Simulation summary

Within optB88-vdW//r2SCAN+rVV10, an inhibitor layer of 1,2-ethanedithiol (bound by ethanedithiol + OH* → C2H5S2* + H2O) on amorphous Al2O3 with 7.2 OH per nm² (1.11 nm² cell) (remark: r2SCAN+rVV10 missed its lab check on layers' densities and losses; one patch of a glass that a learned potential made; the full layer is unfavourable at 200 °C and 100 Pa; the slab has a lower form) is found to have a reaction energy per added molecule from 1.8 to 2.7 per nm² of 0.09 eV and a reaction energy per added molecule from 2.7 to 3.6 per nm² of 0.47 eV.
An inhibitor layer of octylphosphonic acid (bound by OctPO3H2 → PC8H18O3* + ½ H2) on W(110) (clean surface) (1.48 nm² cell) was studied in optB88-vdW//r2SCAN+rVV10 (remark: r2SCAN+rVV10 missed its lab check on layers' densities and losses), where its reaction energy per added molecule from 0 to 0.7 per nm² equals -3.21 eV, its reaction energy per added molecule from 0.7 to 1.3 per nm² equals -3.57 eV, its reaction energy per added molecule from 1.3 to 2 per nm² equals -3.17 eV, its reaction energy per added molecule from 2 to 2.7 per nm² equals -2.85 eV, its reaction energy per added molecule from 2.7 to 3.4 per nm² equals -3.63 eV and its reaction energy per added molecule from 3.4 to 4 per nm² equals -4.60 eV.
An inhibitor layer of benzenethiol (bound by PhSH → C6H5* + S* + ½ H2) on Mo(110) (clean surface) (1.54 nm² cell) was studied in optB88-vdW//r2SCAN+rVV10 (remark: r2SCAN+rVV10 missed its lab check on layers' densities and losses; the first product reacted further; this form may be reached only by further steps), where its reaction energy per added molecule from 0 to 0.7 per nm² equals -5.14 eV, its reaction energy per added molecule from 0.7 to 1.3 per nm² equals -5.10 eV, its reaction energy per added molecule from 1.3 to 2 per nm² equals -4.17 eV and its reaction energy per added molecule from 2 to 2.6 per nm² equals -2.96 eV.
Within rev-vdW-DF2//r2SCAN+rVV10, an inhibitor layer of butylamine (bound by BuNH2 → C4H11N*) on amorphous Si3N4 with 4.3 NH2 and 4.3 NH per nm² (1.16 nm² cell) (remark: r2SCAN+rVV10 missed its lab check on layers' densities and losses; one patch of a glass that a learned potential made; sensitive to the site; the slab has a lower form) is found to have a reaction energy per added molecule from 0 to 0.9 per nm² of -0.95 eV.
An inhibitor layer of trimethoxy(propyl)silane (bound by Si(nPr)(OMe)3 + H* → SiC5H13O2* + CH4O) on a-TiO2 slab with 4.1 surface OH per nm² (1.46 nm² cell) was studied in r2SCAN+rVV10 (remark: this method missed its lab check on layers' densities and losses; one patch of a glass that a learned potential made; sensitive to the site), where its reaction energy per added molecule from 0 to 0.7 per nm² equals -1.25 eV, its reaction energy per added molecule from 0.7 to 1.4 per nm² equals -0.94 eV, its reaction energy per added molecule from 1.4 to 2 per nm² equals -0.61 eV and its reaction energy per added molecule from 2 to 2.7 per nm² equals -0.20 eV.
Within rev-vdW-DF2, an ordered monolayer of the thiol C11H24OS (R-SH → RS* + H*, R = 11-hydroxyundecyl, H* on a surface anion) on adsorbate-free monoclinic HfO2(-111) surface (remark: not checked against measurements; a small difference, which magnifies errors; at one density or more, protons moved, so the layer isn't quite the equation's product) is found to have a reaction energy per additional molecule as coverage goes from 2.29 to 4.58 nm⁻² (negative if favourable) of -1.8 eV.
Within rev-vdW-DF2, an ordered monolayer of the phosphonic acid C12H11O3P (R-PO(OH)2 → RPO3H* + H*, R = biphenyl-4-yl, H* on a surface anion) on pristine Cu2O(111) (remark: not checked against measurements; a non-stoichiometric surface may be more stable; a small difference, which magnifies errors; at one density or more, not every molecule is bonded to the surface; at one density or more, protons moved, so the layer isn't quite the equation's product; at one density or more, includes a rearrangement of the surface) is found to have a reaction energy per additional molecule as coverage goes from 3.23 to 4.84 nm⁻² (negative if favourable) of -2.0 eV.
An ordered monolayer of the thiol C4H10S (R-SH → RS* + H*, R = butyl, H* on a surface anion) on bare wurtzite ZnO(10-10) was studied in optB88-vdW on rev-vdW-DF2 geometries (remark: not checked against measurements; a small difference, which magnifies errors), where its reaction energy per additional molecule as coverage goes from 2.98 to 3.98 nm⁻² (negative if favourable) equals -2.1 eV and its reaction energy per additional molecule as coverage goes from 3.98 to 4.47 nm⁻² (negative if favourable) equals -1.4 eV.
Within r2SCAN+rVV10, an inhibitor layer of ethanol (bound by EtOH → C2H5O* + ½ H2) on Ru(0001) (clean surface) (1.57 nm² cell) (remark: this method missed its lab check on layers' densities and losses) is found to have a reaction energy per added molecule from 0 to 0.6 per nm² of -1.15 eV, a reaction energy per added molecule from 0.6 to 1.3 per nm² of -1.04 eV, a reaction energy per added molecule from 1.3 to 1.9 per nm² of -1.03 eV, a reaction energy per added molecule from 1.9 to 2.5 per nm² of -1.01 eV, a reaction energy per added molecule from 2.5 to 3.8 per nm² of -0.93 eV and a reaction energy per added molecule from 3.8 to 4.4 per nm² of -0.94 eV.
Within r2SCAN+rVV10, an inhibitor layer of butanal (bound by butanal → C4H7O* + ½ H2) on clean TiN(100) surface (1.78 nm² cell) (remark: this method missed its lab check on layers' densities and losses) is found to have a reaction energy per added molecule from 4.5 to 5 per nm² of -1.00 eV, a reaction energy per added molecule from 5 to 5.6 per nm² of -1.07 eV and a reaction energy per added molecule from 5.6 to 6.2 per nm² of -0.45 eV.
Within RPBE//r2SCAN+rVV10, an inhibitor layer of trimethoxy(propyl)silane (bound by Si(nPr)(OMe)3 → SiC6H15O3* + ½ H2) on bare Cu(111) (1.48 nm² cell) (remark: r2SCAN+rVV10 missed its lab check on layers' densities and losses; this layer may not form) is found to have a reaction energy per added molecule from 0 to 0.7 per nm² of 2.03 eV and a reaction energy per added molecule from 0.7 to 1.3 per nm² of 2.12 eV.
Within optB88-vdW//r2SCAN+rVV10, an inhibitor layer of butylamine (bound by BuNH2 + OH* → C4H10N* + H2O) on a-SiO2 slab with 4.1 surface OH per nm² (1.45 nm² cell) (remark: r2SCAN+rVV10 missed its lab check on layers' densities and losses; one patch of a glass that a learned potential made; the full layer is unfavourable at 200 °C and 100 Pa; the slab has a lower form; this layer may not form) is found to have a reaction energy per added molecule from 2.8 to 3.4 per nm² of 0.16 eV and a reaction energy per added molecule from 3.4 to 4.1 per nm² of 0.82 eV.
An inhibitor layer of bis(dimethylamino)dimethylsilane (bound by SiMe2(NMe2)2 → SiC4H12N* + C2H6N*) on clean (001) surface of C54-TiSi2 (1.57 nm² cell) was studied in rev-vdW-DF2//r2SCAN+rVV10 (remark: r2SCAN+rVV10 missed its lab check on layers' densities and losses; the slab has a lower form), where its reaction energy per added molecule from 0 to 0.6 per nm² equals -2.14 eV, its reaction energy per added molecule from 0.6 to 1.3 per nm² equals -2.03 eV and its reaction energy per added molecule from 1.3 to 1.9 per nm² equals 0.77 eV.
Within RPBE//r2SCAN+rVV10, an inhibitor layer of acetylacetone (enol) (bound by Hacac → C5H7O2* + ½ H2) on bare Co(0001) (1.47 nm² cell) (remark: r2SCAN+rVV10 missed its lab check on layers' densities and losses) is found to have a reaction energy per added molecule from 0 to 0.7 per nm² of 0.70 eV, a reaction energy per added molecule from 0.7 to 1.4 per nm² of 0.90 eV, a reaction energy per added molecule from 1.4 to 2 per nm² of 0.73 eV, a reaction energy per added molecule from 2 to 2.7 per nm² of 2.23 eV and a reaction energy per added molecule from 2.7 to 3.4 per nm² of 2.93 eV.
Within r2SCAN+rVV10 on rev-vdW-DF2 geometries, an ordered monolayer of the carboxylic acid C5H10O2 (R-COOH → RCOO* + ½ H2, R = butyl) on adsorbate-free Au(111) surface (remark: not checked against measurements; without the herringbone reconstruction; a small difference, which magnifies errors) is found to have a reaction energy per additional molecule as coverage goes from 3.92 to 4.58 nm⁻² (negative if favourable) of 0.4 eV and a reaction energy per additional molecule as coverage goes from 4.58 to 5.49 nm⁻² (negative if favourable) of -0.6 eV.
An ordered monolayer of the carboxylic acid C19H38O2 (R-COOH → RCOO* + ½ H2, R = octadecyl) on adsorbate-free Ag(111) surface was studied in BEEF-vdW on rev-vdW-DF2 geometries (remark: not checked against measurements; a small difference, which magnifies errors), where its reaction energy per additional molecule as coverage goes from 3.97 to 4.63 nm⁻² (negative if favourable) equals -2.4 eV and its reaction energy per additional molecule as coverage goes from 4.63 to 5.56 nm⁻² (negative if favourable) equals 0.4 eV.
Within rev-vdW-DF2, an ordered monolayer of the alkyne C14H26 (Si-H* + R-C≡CH → Si-CH=CHR*, R = dodecyl) on Si(111) surface whose outermost atoms are each bonded to one terminal H (remark: not checked against measurements; a small difference, which magnifies errors) is found to have a reaction energy per additional molecule as coverage goes from 3.13 to 3.91 nm⁻² (negative if favourable) of -3.4 eV and a reaction energy per additional molecule as coverage goes from 3.91 to 5.21 nm⁻² (negative if favourable) of -0.8 eV.